Simulation summary

According to r²SCAN, ZrO₂ with a GaY metal gate (remark: a learned potential made the glass) has a work function of the parted electrode of 2.99 eV and a unrelaxed work of separation of 3.38 J/m².